Simulation summary

compound, symmetry, system, functional, remark, result
K2Li2SnTe4, No. 42, -, hybrid DFT (HSE06), -, theoretical E_gap 1.71 eV
Na2SO3, P-3, -, DFT (r2SCAN), -, linear pressure coefficient of Eg 12.4 meV/GPa; theoretical dE_g/d ln V -0.56 eV; theoretical aV (lowest direct gap) -1.14 eV; bulk modulus B 45.2 GPa
NpCuAs2, P4/nmm, 237Np Mössbauer spectrum, DFT (r2SCAN), -, Np isomer shift relative to NpAl2 19 mm/s
Ca3C3Cl2, No. 63, -, r2SCAN shifted to the HSE06 gap, -, long-wavelength index of refraction 2.18; high-frequency dielectric constant ε∞ 4.77; refractive index at 589 nm 2.43; birefringence in the long-wavelength limit 0.584; Δn(589 nm) 0.999; direct optical absorption onset E_onset at 1 μm⁻¹ 2.30 eV
Sc2Mg2Cu2AgZn, No. 115, -, DFT (r2SCAN), -, nearest-neighbour bond length d(Sc–Cu) 2.79 Å; nearest-neighbour bond length d(Sc–Zn) 2.79 Å; nearest-neighbour bond length d(Mg–Cu) 2.80 Å; nearest-neighbour bond length d(Mg–Ag) 2.82 Å
La3EuO4Cl4, No. 25, -, r2SCAN shifted to the HSE06 gap, -, theoretical onset–gap separation (E_onset − E_gap) 0.03 eV; direct optical absorption onset E_onset at 10 μm⁻¹ 2.95 eV; α_direct at λ = 589 nm 0.00 per μm; maximum theoretical PV efficiency for a 0.5-micrometer-thick absorber (direct absorption only) 7.8 %
MgPd6Ga, No. 65, -, DFT (r2SCAN), -, unscreened intraband plasma energy 4.55 eV; unscreened plasma energy (minimum over polarisation directions) 3.82 eV; −ε′/ε″ (633 nm) 0.36; total solar absorptance of an opaque surface 35 %; visible light transmittance of a 10 nm film 24 %; hyperbolic bandwidth 0.00 eV
MgHfZn4, P6/mmm, -, DFT (r2SCAN), "metallic, and in good metals electrons carry most of the heat", electronic heat conductivity λe at 300 K by the Wiedemann–Franz–Lorenz law 66 W m-1 K-1; bulk modulus divided by modulus of rigidity 1.53; vl 4.46 km/s; sound velocity vT (shear mode) 2.64 km/s; average speed of sound 2.92 km/s; T_Debye 342 K; theoretical minimum κL 0.84 W m-1 K-1